Computed values

When the reaction O-SiH3* + tBuOH → O-SiH2(OtBu)* + H2 (co-reactant's ligand exchange; following O-H* + SiH3(NiPr2) → O-SiH3* + HNiPr2; the grafted Si is bonded to one O of the surface) on hydroxylated α-cristobalite SiO₂(101) (single silanols, 4.9 OH/nm²) (cell area 1.63 nm²) is calculated with r2SCAN+rVV10 (remark: not checked against measurements), the adsorption energy before reaction (negative if bound) is -0.98 eV, the reaction energy (from the separated reactants to the separated products) is -1.41 eV, the reaction energy (from the separated reactants to the adsorbed products, before desorption) is -1.45 eV and the desorption energy of the gaseous product is 0.04 eV.
When the etch step (*Si)3SiBr + MeOH(g) → (*Si)3Si(OCH3) + HBr(g) (MeOH replacing Br) on Br-terminated Si(111) (one Br per surface Si atom) (cell area 1.15 nm²) is calculated with HSE06-D3(BJ)//r2SCAN+rVV10 (remark: not checked against measurements), the adsorption energy before reaction (negative if bound) is -0.23 eV, the reaction energy (from the separated reactants to the separated products) is 0.24 eV, the reaction energy (from the separated reactants to the adsorbed products, before desorption) is 0.01 eV and the desorption energy of the gaseous product is 0.23 eV.
We ran HSE06-D3(BJ)//r2SCAN+rVV10 with a ωB97M-V cluster correction on the etch step (*Ge)2GeBr2 + HBr(g) → (*Ge)GeBr3 + *GeH (HBr breaking the Ge-Ge back bond; once the site has reacted with 1 HBr) on Ge(100)-(2×1), with one Br on each dimer atom (1.28 nm² cell) (remark: not checked against measurements; includes the strain of a crowded layer) and found that its adsorption energy before reaction (negative if bound) is -0.25 eV and its reaction energy (from the separated reactants to the product) is -0.21 eV.
We ran HSE06-D3(BJ)//r2SCAN+rVV10 on the etch step (*N)SnF3 + HCl(g) → *NH + SnClF3(g) (HCl breaking the last Sn-N back bond; once the site has reacted with 2 HF; Sn in place of the reacting Si atom; the site also has a dative bond to *NH; the site also has a dative bond to *NH2) on β-Si₃N₄(0001) surface with 6.0 NH₂ groups and 6.0 NH groups per nm² (cell area 1.50 nm²) (remark: not checked against measurements; a proton is already shared or passed in the adsorbed state) and found that its adsorption energy before reaction (negative if bound) is -1.08 eV.